Within DFT-PBEsol, Ti₄NbGa₃ in I4/mcm, tetragonal is found to have a formation energy of -0.5 eV/atom. Within DFT (LDA), Co₃Zn in P4/mmm, tetragonal (remark: doubtful: it includes the strain energy of another functional's geometry) is found to have a formation energy of 0.0 eV/atom.